{"formula": "NH2- and NH-covered beta-phase Si3N4(0001) (6.0 and 6.0 per nm², respectively)", "case": "Hf atom (in Cl2H2HfN; bonded to N and 2 Cl, and to 4 N of the surface) of the adsorbed product of the step N-HfCl3* + NH3 → N-HfCl2(NH2)* + HCl (earlier: HfCl4 binds at N-H and loses Cl as HCl), θ = 0.67 nm⁻²", "xc": "HSE06 ΔSCF on r2SCAN+rVV10 geometries", "remark": "not checked against measurements; the product may have lower forms; less sure for a transition metal in a compound", "Hf 4f7/2 binding energy shift relative to Hf bonded to 4 Cl in gas-phase HfCl4 [eV]": -4.38}
{"formula": "aminated (001) surface of monoclinic HfO2 with 3.8 bridging NH2 and 3.8 bridging OH groups per nm²", "case": "surface Hf atom (bonded to 5 O and N, and to O of the adsorbate; 1.2 Å below the adsorbate-free surface's top heavy atom) beside the adsorbed product of the step N-H* + MoO2Cl2 → N-MoO2Cl* + HCl, θ = 0.95 nm⁻²", "xc": "PBEsol ΔSCF on r2SCAN+rVV10 geometries", "remark": "its lab check passed, but had no case like this; the surface is metastable, as it has a lower form; the product may have lower forms; less sure for a transition metal in a compound", "Hf 4f7/2 relative binding energy (substrate line set to zero) [eV]": -0.29}
{"formula": "adsorbate-free Mo (110) facet", "case": "Hf atom (bonded to 4 I, and to 4 Mo of the surface) of intact adsorbed HfI4, θ = 0.89 nm⁻²", "xc": "r2SCAN ΔSCF on r2SCAN+rVV10 geometries", "remark": "not checked against measurements; partly dissociated, with a bond stretched by over 18%; less sure for a transition metal in a compound", "hafnium 4f7/2 core-electron binding energy shift (ΔCEBE) from Hf bonded to 4 I in gaseous HfI4, after addition of the work function of the surface without adsorbate [eV]": -3.56, "initial-state (IS) shift of the Hf 4f7/2 core-electron binding energy from that of Hf attached to 4 I in gaseous HfI4, corrected by adding the adsorbate-free surface's work function [eV]": -0.98, "screening contribution to the Hf 4f7/2 binding energy shift with respect to Hf bound to 4 I in gaseous HfI4, with the work function of the adsorbate-free surface added [eV]": -2.58}
{"formula": "adsorbate-free W (110) facet", "case": "Hf atom (bonded to 4 Br, and to W of the surface) of intact adsorbed HfBr4, θ = 0.88 nm⁻²", "xc": "r2SCAN ΔSCF on r2SCAN+rVV10 geometries", "remark": "not checked against measurements; at best metastable, as a reacted form is lower; less sure for a transition metal in a compound", "hafnium 4f7/2 core-electron binding energy shift (ΔCEBE) from Hf bonded to 4 Br in gaseous HfBr4, after addition of the work function of the surface without adsorbate [eV]": -3.63, "initial-state (IS) shift of the Hf 4f7/2 core-electron binding energy from that of Hf attached to 4 Br in gaseous HfBr4, corrected by adding the adsorbate-free surface's work function [eV]": -0.78, "screening contribution to the Hf 4f7/2 binding energy shift with respect to Hf bound to 4 Br in gaseous HfBr4, with the work function of the adsorbate-free surface added [eV]": -2.85}
{"formula": "zinc-blende ZnS(110), with one H2S for each top Zn, a third of them split into SH and H", "case": "Hf atom (in C6H18HfN3; bonded to 3 N, and to 2 S of the surface) of the adsorbed product of the step S-H* + Hf(NMe2)4 → S-Hf(NMe2)3* + HNMe2, θ = 0.82 nm⁻²", "xc": "r2SCAN ΔSCF on r2SCAN+rVV10 geometries", "remark": "not checked against measurements; the surface is metastable, as it has a lower form; the product may have lower forms; less sure for a transition metal in a compound", "Hf 4f7/2 core-level shift referenced to Hf bound to 4 N in gaseous TDMAH [eV]": -0.15, "initial-state part of the Hf 4f7/2 shift (relative to Hf bonded to 4 N in gaseous Hf(NMe2)4) [eV]": 0.92, "final-state (screening) part of the Hf 4f7/2 shift (relative to Hf bonded to 4 N in gaseous Hf(NMe2)4) [eV]": -1.07}
{"formula": "(101) surface of α-cristobalite SiO2 bearing 2.4 trimethylsiloxy and 2.4 OH groups per square nanometer", "case": "Hf atom (bonded to 4 Cl, and to O of the surface) of intact adsorbed HfCl4, θ = 0.61 nm⁻²", "xc": "r2SCAN ΔSCF on r2SCAN+rVV10 geometries", "remark": "not checked against measurements; one of several forms of this termination; less sure for a transition metal in a compound", "Hf 4f7/2 binding energy shift relative to Hf bonded to 4 Cl in gas-phase HfCl4 [eV]": -1.52, "Hf 4f7/2 CLS in the initial-state approximation, relative to Hf bonded to 4 Cl in an isolated HfCl4 molecule [eV]": -0.58, "Hf 4f7/2 BE shift due to final-state effects, referenced to Hf with 4 bonded Cl neighbors in HfCl4 vapor [eV]": -0.94}
{"formula": "adsorbate-free Cu (111) facet", "case": "Hf atom (bonded to 2 Cl and 10 C) of intact adsorbed HfCp2Cl2, θ = 1.14 nm⁻²", "xc": "r2SCAN ΔSCF on r2SCAN+rVV10 geometries", "remark": "not checked against measurements; a charge-transfer final state, so the main line may lie higher; less sure for a transition metal in a compound", "core-level Hf 4f7/2 binding-energy shift (relative to Hf bonded to 2 Cl and 10 C in gaseous HfCp2Cl2, after adding the adsorbate-free surface's work function) [eV]": -1.00, "final-state (screening) part of the Hf 4f7/2 shift (relative to Hf bonded to 2 Cl and 10 C in gaseous HfCp2Cl2, after adding the adsorbate-free surface's work function) [eV]": -1.99}
{"formula": "OH/H-terminated Si(100)-(2×1) (one of each per dimer, all OH on the same side of the dimer row)", "case": "Hf atom (in Cl2Hf; bonded to 2 Cl, and to 2 O of the surface) of the adsorbed product of the step O-H* + O-HfCl3* → (O)2HfCl2* + HCl (earlier: HfCl4 binds at O-H and loses Cl as HCl), θ = 0.85 nm⁻²", "xc": "PBEsol ΔSCF on r2SCAN+rVV10 geometries", "remark": "not checked against measurements; the product may have lower forms; less sure, as electrons probably drifted into a level that the hole pulls down; less sure for a transition metal in a compound", "Hf 4f7/2 binding energy shift relative to Hf bonded to 4 Cl in gas-phase HfCl4 [eV]": -2.74}
{"formula": "hydroxylated α-Al2O3(0001), with 15.3 bridging OH per nm²", "case": "Hf atom (in C13H17HfO; bonded to O and 6 C, and to 3 O of the surface) of the adsorbed product of the step O-H* + Hf(MeCp)2Me(OMe) → O-Hf(MeCp)2(OMe)* + CH4, coverage 0.73 per nm²", "xc": "HSE06 ΔSCF on r2SCAN+rVV10 geometries", "remark": "not checked against measurements; the product may have lower forms; less sure for a transition metal in a compound", "core-level Hf 4f7/2 binding-energy shift (relative to Hf bonded to O and 11 C in gaseous Hf(MeCp)2Me(OMe)) [eV]": -0.70}
{"formula": "Ru(0001) with a quarter monolayer of atomic oxygen adsorbed at hcp hollows in a (2×2) arrangement", "case": "Hf atom (in Cl3Hf; bonded to 3 Cl, and to O and Ru of the surface) of the adsorbed product of the step HfCl4 → HfCl3* + Cl*, θ = 0.99 nm⁻²", "xc": "PBEsol ΔSCF on r2SCAN+rVV10 geometries", "remark": "not checked against measurements; the product may have lower forms; less sure for a transition metal in a compound", "hafnium 4f7/2 core-electron binding energy shift (ΔCEBE) from Hf bonded to 4 Cl in gaseous HfCl4, after addition of the work function of the surface without adsorbate [eV]": -3.19}